First-principles data

trigonal Fe₂HfBa₃O₉ [P3̄m1], neutral interstitial O (Oᵢ), 30-atom cell by SCAN+rVV10 => net spin moment of the cell 16 μB, largest spin moment on one atom 3.443 μB
C54 titanium disilicide [Fddd], vanadium replacing Ti, 1 in 12 by HISS => density of states within about 0.4 eV of the Fermi level 0.254 states/eV per atom
hexagonal MoZnN₂ (112̄0) [P6₃/mmc], 5.8 Å film by HISS => calculated band gap 1.08 eV
Zr2WSi2 [P4/mbm], (100) surface, 13.3 Å film by DFT-HSE06 => work function 3.93 eV
tetragonal TlNa₂PO₄ [I4̄2m], N replacing O (N_O), 1 in 16 by DFT-r2SCAN => substitution energy 4.96 eV
MgCu2SnSe4 [I-4], Pb substituting for Sn, 1 in 4 by DFT-r2SCAN => substitution energy 0.51 eV
gamma-magnesium orthogermanate, P replacing O (P_O), 1 in 32 by DFT-r2SCAN => lattice constant a 8.339 Å, mean distance from the doped site to its nearest neighbour 2.116 Å, change in volume per atom 3.314 %
trigonal dipalladium silicide [P31m], As replacing Si (As_Si) (site 2 of 2), 1 in 9 by r2SCAN+SOC (remark: doubtful: it includes the strain energy of another functional's geometry) => substitution energy 0.62 eV
tetragonal NiZrSi [P4/nmm], Pt replacing Ni (Pt_Ni), 1 in 8 by DFT-r2SCAN => lattice constant a 3.778 Å, lattice constant c 6.437 Å, mean distance from the doped site to its 12 nearest neighbours 2.674 Å, change in volume per atom 1.502 %
orthorhombic Sn₃Au₃Sr [Pmmn], neutral Au monovacancy (V_Au) (7-fold site), 28-atom cell, from the pure elements by r2SCAN+SOC (remark: doubtful: it includes the strain energy of another functional's geometry) => formation energy 0.90 eV
tetragonal In₂Cu₂NiPdZr₂ [P4̄m2], Ag replacing Ni (Ag_Ni), 1 in 4 by DFT-HSE06 => substitution energy 0.65 eV
tetragonal BiCaO₂I [I4mm] by DD-r2SCANH => calculated widest gap near the Fermi level 3.475 eV, calculated gap between filled and empty levels 3.475 eV
trigonal Zn₃HgCd₂S₆ [P3m1], Cl replacing S (Cl_S) (next to 1 Hg and 3 Zn), 1 in 18 by N12 (remark: doubtful) => net spin moment of the cell 0.026 μB, largest spin moment on one atom 0.002 μB
hexagonal Sn₃Pt₂ [P6₃/mmc], Ge replacing Pt (Ge_Pt), 25% Ge by DFT-r2SCAN => lattice constant a 4.513 Å, lattice constant c 12.89 Å, mean distance from the doped site to its 8 nearest neighbours 2.934 Å, change in volume per atom 5.262 %
monoclinic ordered Zr₀.₂₅Ti₁.₇₅C [Pm], neutral Ti monovacancy (V_Ti) (site 5 of 5), 36-atom cell, from the pure elements by PET-MAD-S 1.6 (machine-learned potential) => formation energy 4.72 eV
CuAu5Sn4 [I4], (110) surface, 11.8 Å film by DFT-PBEsol => surface energy 0.62 J/m²